DFT results

[HSE06] Ni3S (space group Cmcm), lattice fixed to that of Pd3S (remark: without LO-TO splitting): highest optical phonon frequency at Γ = 339 cm⁻¹
[PBEsol] Ti2VSi3 (space group Amm2), ε_biax = -0.8% in the (100) plane: computed bandgap = 0.0 eV
[optB88-vdW] TeO3 (tellurium trioxide) (space group R-3c), (11-20) biaxial strain, ε∥ = -4.5%, ε⊥ = 0: ΔE vs. the undeformed cell = 47.60 meV atom⁻¹, direction-averaged in-plane stress σip (positive for tension) = -15.26 GPa
[r2SCAN+D3(BJ)] ZrGeS3Se (space group Cmc21): effective mass of electrons = 0.61 mₑ
[MACE-MPA-0+D3(BJ) (machine-learned potential)] ordered In0.25Ga0.75Sb (space group Pm): Debye temperature derived from elastic moduli = 222.2 K
[HSE06] BaAg2S2 (space group I4/mmm): computed bandgap = 1.9 eV
[rVV10] HfZr2S2Se2Te2 (space group Cm), ε_biax = -1.2% in the (001) plane (remark: without LO-TO splitting): highest optical phonon frequency at Γ = 303 cm⁻¹
[SCAN+rVV10] ScTiCo4 (space group F-43m), on the lattice of ScHfCo4 (remark: doubtful): total magnetic moment per atom = 0.6 Bohr magnetons per atom
[evGW0@PBEsol] Rh2O3(II)-type indium oxide, +1.5% [010] uniaxial strain, lateral dimensions fixed: computed bandgap = 1.7 eV [measured: unstrained In2O3 (cubic, Ia-3): band gap 2.8 eV (direct)]
[PBEsol] CaHfNi2 (space group P4/mmm): single-crystal elastic constant C13 = 47.71 GPa, single-crystal elastic constant C33 = 146.4 GPa, single-crystal elastic constant C44 = 31.39 GPa, isotropically averaged Drude plasma energy = 4.558 eV, unscreened plasma energy in the basal plane = 4.867 eV, ωp ∥ c = 3.866 eV
[LDA] InGaB2N4 (space group Amm2), +2.4% [010] uniaxial strain: average volume per atom = 9 Å³/atom
[r2SCAN] ordered Al0.75Ga0.25O (space group P1), +2.4% [001] uniaxial strain: average volume per atom = 15 Å³/atom
[PBEsol] Ag8SF6 (space group R-3): ΔHf = -0.8 eV per atom
[r2SCAN] Sn3C (space group P-3m1): lowest ω_opt(Γ) (< 0 if imaginary) = -29.57 cm⁻¹
[PBEsol] HgIn2Se2 (space group R-3m) (remark: doubtful: it relaxed to a cell whose proportions differ from the given one's by over 8%): single-crystal elastic constant C13 = 9.83 GPa, single-crystal elastic constant C33 = 17.46 GPa, single-crystal elastic constant C44 = 5.64 GPa, Voigt-Reuss-Hill Poisson ratio ν_VRH = 0.283, longitudinal acoustic velocity (polycrystalline average) = 2.179 km/s, speed of sound (shear waves, polycrystal) = 1.199 km/s
[r2SCAN] MgZrIrNi (space group F-43m): average volume per atom = 16 Å³/atom
[PET-MAD-S 1.6 (machine-learned potential)] NbWRhAl (space group P4mm): ΔHf = -0.3 eV per atom
[r2SCAN] Cs2Ba2AsSb (space group P4mm): average high-frequency dielectric constant = 5.873, static refractive index n(0) averaged over directions = 2.423
[PBEsol] La2Bi (space group I4/mmm): average volume per atom = 33 Å³/atom
[HSE06] Co3PdMn4 (space group Im-3m), lattice fixed to that of Co3NiMn4 (remark: without LO-TO splitting): highest optical phonon frequency at Γ = 300 cm⁻¹
[HSE06] NiCu3Ag2 (space group P-3m1): lowest ω_opt(Γ) (< 0 if imaginary) = 44.65 cm⁻¹
[r2SCAN] Fr2MnI6 (space group Fm-3m): ω_max(Γ) of the simulation cell = 200.9 cm⁻¹, maximum site-projected spin moment = 3.720 Bohr magnetons
[HISS] Ga2Al4N3As3 (space group Cm), -0.8% uniaxial strain along [100]: ΔE vs. the undeformed cell = 0.409 meV atom⁻¹, stress along the uniaxial loading direction (positive for tension) = -1.067 GPa
[PET-OMAD-S (machine-learned potential)] BaSr2Zn3O6 (space group C2), under 4.5 GPa pressure: average volume per atom = 15 Å³/atom
[HSE06+BSE] COS (space group R3m): binding energy of the lowest zero-momentum exciton = 4.206 eV, excitation energy of the lowest-lying bright excitonic state = 4.853 eV
[r2SCAN+SOC] orthorhombic copper germanide, ε_biax = +1.5% in the (001) plane: average volume per atom = 13 Å³/atom
[r2SCAN] Sr2PtO4 (space group Imma): ΔHf = -2.0 eV per atom
[HSE06] Ni2Ga2Ge (space group C2/m): computed bandgap = 0.0 eV
[PET-MAD-S 1.6 (machine-learned potential)] Ca3Cu2 (space group P-3m1): bulk modulus K = 35 GPa
[Tersoff (force field)] zinc-blende SiGe (space group F-43m), +1.2% uniaxial strain along [001]: ΔE vs. the undeformed cell = 1.038 meV atom⁻¹, stress along the uniaxial loading direction (positive for tension) = 1.311 GPa
[PBEsol] Ta3Au (space group Cmmm): density of states within about 0.2 eV of the Fermi energy = 0.757 states/eV per atom, ⟨vF⟩ = 4.085 10⁵ m/s, isotropically averaged Drude plasma energy = 5.437 eV, mean ρ0 × λ over crystal directions = 9.397 10⁻¹⁶ Ω m²
[SCAN] Ba2GaAl (space group R3m), +1.5% biaxial strain in the (0001) plane: computed bandgap = 0.0 eV